HSE06 hybrid DFT predicts that the Mg2CdSe2Te (100) surface (No. 36) (19.6 Å film) has a calculated lowest direct bandgap of 2.995 eV.
DFT (PBEsol) predicts that ordered Hf0.5Zr0.5Ni2Cu3 (No. 71) has a mean atomic volume of 12.9 Å3/atom.
HSE06 hybrid DFT gives the Sn5Se5S (100) surface (No. 12) (12.2 Å film) a calculated energy gap of 0.00 eV.
BEEF-vdW gives Zr_Hf in Al4Hf2NbC6 (No. 166) (1 in 8) a DOS within ~0.4 eV of E_F of 0.190 states/eV per atom.
DFT (PBEsol) predicts that Ga substituting for Ge in Ti2GeO6 (C2/c) (1 in 4) has a total spin magnetic moment of the cell of 1 μ_B and a maximum local spin moment of 0.155 μ_B.
DFT-LDA predicts that Va_Mn^{0} (next to 2 Al, 6 Mn and 6 V) in V5Mn6Al (No. 71) (24-atom cell) (remark: doubtful) has a DOS within ~0.4 eV of E_F of 0.776 states/eV per atom, an electron spin polarization in an energy window around E_F of -34.44 %, a total spin magnetic moment of the cell of 4.292 μ_B and a maximum local spin moment of 1.287 μ_B.
OFR2 predicts that Cu_Al^{0} (next to 4 Al and 8 Cu) in Cu7GaAl4 (No. 2) (24-atom cell) has a DOS within ~0.4 eV of E_F of 0.234 states/eV per atom.
PET-OMat-S (machine-learned potential) predicts that a neutral Co vacancy (site 2 of 3) in Co5CuAl6 (Cmmm) (36-atom cell, from the pure elements) has an energy of formation of 1.22 eV.
r2SCAN+SOC gives ordered Ga3.5Al3.5O6F (No. 148) (far pair) (remark: doubtful: it includes the strain energy of another functional's geometry) a defect pairing energy (negative when pairing is favourable) of 0.312 eV.
r2SCAN meta-GGA gives the Cs3Te2Se2 (110) surface (No. 2) (13.1 Å film) a DOS within ~0.2 eV of E_F of 0.257 states/eV per atom.
DFT-LDA predicts that a neutral P vacancy (site 6 of 6) in Ga2B5P6Sb (R3m) (42-atom cell, from the pure elements) (remark: doubtful: it includes the strain energy of another functional's geometry) has an energy of formation of 1.80 eV.
r2SCAN-L gives v_S^{0} (site 4 of 5) in ordered Mg0.4Cd0.6S (No. 160) (30-atom cell, from the pure elements) (remark: doubtful: it includes the strain energy of another functional's geometry) an energy of formation of 3.14 eV.
DFT (PBEsol) gives the Co5Pt6Cu (010) surface (No. 65) (17.1 Å film) a DOS within ~0.2 eV of E_F of 1.146 states/eV per atom, an electron spin polarization in an energy window around E_F of -60.19 % and a maximum local spin moment of 2.072 μ_B.
DFT (PBEsol) predicts that InCu3Au4Sn4 (C2/m) (remark: without LO-TO splitting) has a highest optical phonon frequency at Γ of 185 cm-1.
PET-OMAD-S (machine-learned potential) predicts that the ordered Cd0.5Hg0.5S (11-20) surface (No. 160) (8.3 Å film) has a surface energy γ of 0.31 J/m2.
r2SCAN meta-GGA gives ScMo2Al3In (Fmm2) a mean atomic volume of 17.3 Å3/atom.
GAM predicts that v_Sb^{0} (5-fold site) in BaAgCuSb2 (No. 129) (30-atom cell) has a DOS within ~0.4 eV of E_F of 0.365 states/eV per atom.
HSE06 hybrid DFT predicts that the (010) surface of Ca3Cu2O5 (Immm) (3.8 Å film) (remark: doubtful: this k-mesh is coarse for a metal) has an ionization potential (IP) of 4.31 eV.
rev-vdW-DF2 predicts that Sr4Pt2Cu6PbAs7 (No. 8) (middle pair) has a DOS within ~0.4 eV of E_F of 0.364 states/eV per atom.
r2SCAN meta-GGA gives Sr4Mg2Bi3P (Cm) a bulk modulus K of 35 GPa.
EAM (force field) gives Pd5Ag4 (No. 139) a mean atomic volume of 15.6 Å3/atom.
HSE06+D3(BJ) gives a neutral V-on-Zr antisite (4-fold site) in Zr2VS4Te2 (Cm) (27-atom cell, from the pure elements) (remark: doubtful: it includes the strain energy of another functional's geometry) an energy of formation of 2.42 eV.
DFT-LDA gives the Zr2Co2Al (010) surface (No. 71) (13.0 Å film) (remark: doubtful: it includes the strain energy of another functional's geometry) a surface energy γ of 2.37 J/m2.
When LuFeO3 (Pnma) is measured, the saturation moment per atom is 0.0108 μB (orthoferrite, in a saturating field, weak ferromagnetic moment of canted antiferromagnet). optPBE-vdW gives LuFeO3 orthoferrite a magnetic moment of 0.67 μ_B/atom.
r2SCAN meta-GGA predicts that Va_F^{0} in NaSrVF6 (No. 149) (27-atom cell, from the pure elements) has an energy of formation of 5.83 eV.
HSE06 hybrid DFT gives a free-standing 2D crystal of CaBi2O4 (No. 166) (1 layer) a calculated lowest direct bandgap of 4.307 eV.
HSE06 hybrid DFT predicts that a film, in (001) orientation, of MoCo2 (about 8 Å thick ({0001} on the underlying hexagonal axes)) has a DOS within ~0.2 eV of E_F of 0.452 states/eV per atom, an electron spin polarization in an energy window around E_F of 3.70 % and a maximum local spin moment of 1.998 μ_B.
r2SCAN meta-GGA predicts that CsK2InBr4 (No. 139) has a bulk modulus K of 15 GPa.
HSE06 hybrid DFT gives Nb3Ru4Cu (No. 139) a calculated energy gap of 0.00 eV.
r2SCAN meta-GGA gives v_B^{0} (3-fold site) in CaW2B6 (No. 71) (27-atom cell) a DOS within ~0.4 eV of E_F of 0.298 states/eV per atom.
WC predicts that the MgZn2P2 (11-20) surface (No. 164) (7.8 Å film) has an ionization potential (IP) of 4.65 eV.
BEEF-vdW gives FeAl6 (No. 63) a DOS within ~0.4 eV of E_F of 0.336 states/eV per atom.